Formula & System & Method & Remark & Result \\
\hline
nitrogen incorporated in place of oxygen in the amorphous In2O3 network & at an O site originally bonded to In at 2.07 Å, In at 2.08 Å, In at 2.14 Å & r²SCAN & a learned potential made the glass; not checked against measurements, and a related check on crystals missed; a single hole may be bound too weakly; one site in one model & effective Hubbard correlation energy U of the defect 0.75 eV \\
clean (110) surface of tungsten & surface W atom (bonded to 10 W, and to N of the adsorbate; 0.1 Å above the adsorbate-free surface's top heavy atom) beside intact adsorbed NMe3, coverage 0.88 per nm² & RPBE ΔSCF on r2SCAN+rVV10 geometries & its lab check passed, but had no case like this & BE(W 4f7/2) relative to the Fermi edge with single-line experimental calibration 31.31 eV; W 4f7/2 binding energy shift relative to the substrate peak -0.08 eV \\
cleavage of the Si–C bond by aqueous HF2⁻ in the Si(NH2)3-CH2SiH3 cluster model of SiCN & 3 further explicit waters, etchant at 1 mol/L, associative path & LC-ωPBE-D3(BJ)/SMD//B3LYP-D4 & this method missed its lab check & Gibbs energy ΔG of the post-reactive complex relative to the reactants at infinite separation (25 °C) -98.7 kJ mol⁻¹ \\
clean (111) surface of rhodium & surface Rh atom (bonded to 9 Rh, and to Cl of the adsorbate; level with the adsorbate-free surface's top heavy atom; one of 3 alike) beside the adsorbed product of the step HfCl4 → HfCl3* + Cl*, coverage 1.01 per nm² & r2SCAN ΔSCF on r2SCAN+rVV10 geometries & its lab check passed, but had no case like this; the product may have lower forms & BE(Rh 3d5/2) relative to the Fermi edge with single-line experimental calibration 306.89 eV; Rh 3d5/2 binding energy shift relative to the substrate peak -0.33 eV; Rh 3d5/2 BE shift from the substrate line (initial-state part only) -0.38 eV; relaxation contribution to the Rh 3d5/2 chemical shift with respect to the substrate peak 0.05 eV \\